Calculated properties

- dysprosium oxide (Dy2O3) in Ia-3, #206, C on the O site: hybrid DFT (HSE06) (remark: a charge may not be stable) zero phonon line (electron capture at charge +3) 2.86 eV, relaxation energy (electron capture at charge +3) 1.56 eV, emission peak if radiative (electron capture at charge +3) 1.30 eV, emission width at 300 K (electron capture at charge +3) 0.71 eV
- CuAu-ordered AlGaAs2, Ti on the Ga site, alloy with an ordered atomic arrangement: DD-RSH-CAM (remark: this method missed its lab check on levels) zero phonon line (hole capture at charge -1) 1.40 eV, relaxation energy (hole capture at charge -1) 0.15 eV, mean phonon energy (hole capture at charge -1) 32 meV, lower bound on the Huang Rhys factor (hole capture at charge -1) 4.6, classical barrier to nonradiative capture (hole capture at charge -1) 2.67 eV, emission peak if radiative (hole capture at charge -1) 1.26 eV
- zinc-blende CdS, Ta on the Cd site: r2SCAN with HSE06 band edges (remark: an unsure finite-size correction) zero phonon line (hole capture at charge +2) 1.10 eV, relaxation energy (hole capture at charge +2) 0.41 eV, mean phonon energy (hole capture at charge +2) 36 meV, lower bound on the Huang Rhys factor (hole capture at charge +2) 11.4, classical barrier to nonradiative capture (hole capture at charge +2) 0.29 eV, emission width at 300 K (hole capture at charge +2) 0.37 eV
- β-Si3N4 in P63/m, Au on Si's site: r2SCAN with HSE06 band edges zero phonon line (electron capture at charge -1) 3.16 eV, relaxation energy (electron capture at charge -1) 0.64 eV, mean phonon energy (electron capture at charge -1) 92 meV, classical barrier to nonradiative capture (electron capture at charge -1) 2.50 eV, emission width at 300 K (electron capture at charge -1) 0.59 eV
- wurtzite AlN in P63mc, #186, Co on the Al site: hybrid DFT (HSE06) (remark: this method missed its lab check on levels) zero phonon line (electron capture at charge 0) 3.51 eV, relaxation energy (electron capture at charge 0) 0.65 eV, mean phonon energy (electron capture at charge 0) 90 meV, lower bound on the Huang Rhys factor (electron capture at charge 0) 7.2, classical barrier to nonradiative capture (electron capture at charge 0) 3.13 eV, emission peak if radiative (electron capture at charge 0) 2.85 eV
- α-quartz SiO2, P on the O site: DD-RSH-CAM (remark: this method missed its lab check on levels) zero phonon line (hole capture at charge -1) 7.05 eV, relaxation energy (hole capture at charge -1) 1.05 eV, mean phonon energy (hole capture at charge -1) 94 meV, lower bound on the Huang Rhys factor (hole capture at charge -1) 11.1, classical barrier to nonradiative capture (hole capture at charge -1) 8.62 eV, emission peak if radiative (hole capture at charge -1) 6.00 eV
- Si2CN4 in Aea2, #41, In on the Si site: r2SCAN with HSE06 band edges + a polaron self-interaction correction (remark: this method missed its lab check on levels) zero phonon line (electron capture at charge 0) 4.49 eV, relaxation energy (electron capture at charge 0) 0.68 eV, mean phonon energy (electron capture at charge 0) 81 meV, lower bound on the Huang Rhys factor (electron capture at charge 0) 8.3, classical barrier to nonradiative capture (electron capture at charge 0) 5.38 eV, emission width at 300 K (electron capture at charge 0) 0.58 eV
- α-quartz GeO2 in P3121, Cr on Ge's site: r2SCAN with HSE06 band edges (remark: this method missed its lab check on levels) zero phonon line (electron capture at charge +1) 2.90 eV, relaxation energy (electron capture at charge +1) 1.04 eV, mean phonon energy (electron capture at charge +1) 101 meV, lower bound on the Huang Rhys factor (electron capture at charge +1) 10.2, classical barrier to nonradiative capture (electron capture at charge +1) 0.84 eV, emission width at 300 K (electron capture at charge +1) 0.78 eV
- 4H-SiC, Cl interstitial: DD-RSH-CAM (remark: a lower state may be missing; a charge may not be stable; this method missed its lab check on levels) zero phonon line (hole capture at charge -1) 3.01 eV, relaxation energy (hole capture at charge -1) 0.37 eV, mean phonon energy (hole capture at charge -1) 85 meV, lower bound on the Huang Rhys factor (hole capture at charge -1) 4.3, classical barrier to nonradiative capture (hole capture at charge -1) 4.77 eV, emission peak if radiative (hole capture at charge -1) 2.65 eV
- corundum-type Ga2O3, Cu on the Ga site: r2SCAN with HSE06 band edges (remark: this method missed its lab check on levels) zero phonon line (hole capture at charge -1) 2.77 eV, relaxation energy (hole capture at charge -1) 0.86 eV, mean phonon energy (hole capture at charge -1) 59 meV, lower bound on the Huang Rhys factor (hole capture at charge -1) 14.5, classical barrier to nonradiative capture (hole capture at charge -1) 1.06 eV, emission width at 300 K (hole capture at charge -1) 0.59 eV
- wurtzite GaN in P63mc, #186, O interstitial: hybrid DFT (HSE06) (remark: a lower state may be missing; this method missed its lab check on levels) zero phonon line (electron capture at charge +1) 2.06 eV, relaxation energy (electron capture at charge +1) 0.93 eV, mean phonon energy (electron capture at charge +1) 80 meV, lower bound on the Huang Rhys factor (electron capture at charge +1) 11.7, classical barrier to nonradiative capture (electron capture at charge +1) 0.34 eV, emission peak if radiative (electron capture at charge +1) 1.13 eV
- gallium aluminum nitride (GaAl7N8) in Cm, #8, Mo on the Ga site, alloy with an ordered atomic arrangement: hybrid DFT (HSE06) zero phonon line (electron capture at charge +2) 3.67 eV, relaxation energy (electron capture at charge +2) 0.76 eV, mean phonon energy (electron capture at charge +2) 96 meV, lower bound on the Huang Rhys factor (electron capture at charge +2) 7.9, classical barrier to nonradiative capture (electron capture at charge +2) 2.79 eV, emission peak if radiative (electron capture at charge +2) 2.91 eV